Calculated properties

a-SiO₂ with an OH site density of 4.1 sites/nm², MoOF4 adsorbed on a full inhibitor layer of acetic acid (bound by AcOH + OH* → C2H3O2* + H2O; 3.4 per nm²), 1.45 nm² cell
functional: ωB97M-V//r2SCAN+rVV10
remark: not checked against measurements; one patch of a glass that a learned potential made; the slab has a lower form
molecular ΔE_ads (negative for binding): -1.10 eV